Calculated properties

| crystal | space group | case | method | remark | average electron effective mass [m₀] | observed |
|---|---|---|---|---|---|---|
| BaPbZr$_{2}$O$_{6}$ | Pmm2 | - | GGA-PBEsol | - | 0.68 | - |
| Ga$_{2}$AlBN$_{4}$ | Pm | - | SCAN | - | 0.35 | - |
| NaAgCl$_{2}$ | R$\bar{3}$m | - | LAK | - | 0.39 | - |
| Hf$_{3}$GeSi$_{2}$N$_{8}$ | Pm | - | GLLB-SC | - | 0.41 | - |
| Al$_{6}$Sb$_{5}$As | Pm | - | RPBE | - | 0.15 | - |
| Ga$_{3}$P$_{2}$As | P3m1 | under +3.6% shear between [1$\bar{1}$00] and [0001] | PW91 | - | 0.18 | - |
| ordered W$_{0.25}$Mo$_{0.75}$O$_{3}$ | Pm | under biaxial strain of +1% in the (001) plane | rVV10 | - | 1.10 | - |
| InB$_{7}$N$_{8}$ | Amm2 | at 1 GPa | rev-vdW-DF2 | doubtful: the gap is so narrow that the bands may be inverted | 0.56 | - |
| ordered GeS$_{0.25}$Se$_{0.25}$Te$_{0.5}$ | - | two-dimensional crystal, under an in-plane biaxial strain of +1% | DFT-LDA | - | 0.17 | - |
| Sc$_{2}$BiSbSe$_{4}$Te$_{2}$ | - | two-dimensional crystal, under an in-plane biaxial strain of -1% | WC | doubtful | 0.86 | - |
| ordered Sn$_{0.25}$Ge$_{0.25}$Si$_{0.5}$O$_{2}$ | Imm2 | - | optB88-vdW | - | 0.28 | - |
| Sr2ZrPbO6 | Amm2 | - | PBEsol+U | - | 0.26 | - |
| ordered Hf$_{0.5}$Zr$_{0.5}$O$_{2}$ | P2$_{1}$/m | uniaxial [100] strain of -1% | GGA-PBEsol | - | 0.79 | - |
| KRbH2 | P4/mmm | - | vdW-DF-C09 | doubtful | 0.41 | - |
| Zr3Si3N8 | R3 | +1% uniaxial strain along [0001] | GGA-PBE | - | 0.96 | - |
| ordered HfS$_{1.2}$Se$_{0.8}$ | Cm | (001) in-plane biaxial strain of -3%, no out-of-plane cell relaxation | rev-vdW-DF2 | doubtful: the gap is so narrow that the bands may be inverted | 0.38 | - |
| h-BN | P63/mmc | +2% uniaxial strain along [1-100], other dimensions held | r2SCAN+rVV10 | - | 0.53 | - |
| CsCl-type rubidium chloride | - | (110) in-plane biaxial strain of +1%, no out-of-plane cell relaxation | GLLB-SC | - | 0.42 | unstrained RbCl (Fm-3m): electron mass = 1 m_e (polaron mass, low magnetic field, approximate, cyclotron resonance) |
| ScBiAl$_{2}$O$_{6}$ | R32 | - | r²SCAN | - | 0.49 | - |
| PbAl2ZrO6 | R32 | - | GGA-PBE | - | 1.39 | - |
| ordered Mg$_{0.5}$Zn$_{0.5}$SiN$_{2}$ | P2$_{1}$ | uniaxial [100] strain of +1.6% | PBE+D3 | - | 0.35 | - |
| Sr2HfPbO6 | Fm-3m | - | GGA-PBE | - | 0.31 | - |
| BaPbSn2O6 | P4/mmm | - | r2SCAN+rVV10 | - | 0.25 | - |
| Zn$_{3}$P$_{2}$O$_{8}$ | C2/c | - | GGA-PBE | - | 0.44 | - |